Computed values

C49 TiSi₂, (131) facet, slab: large by the study of adsorption in BEEF-vdW (on RPBE's structures) -> standard deviation of the chlorine adsorption energy over the BEEF-vdW ensemble 0.15 eV, BEEF-vdW ensemble standard deviation of the OH adsorption energy 0.17 eV, BEEF-vdW ensemble uncertainty in the adsorption energy difference between Cl and OH 0.06 eV